| Compound | Symmetry | Method | Result |
|---|---|---|---|
| ZnPtNiZr | I-4m2 | r²SCAN | worst-axis ρ0λ 27.4 ×10⁻¹⁶ Ω m² |
| Fe5Sn | Cmmm | r²SCAN | worst-axis ρ0λ 11.4 ×10⁻¹⁶ Ω m²; transport spin polarization 72 % |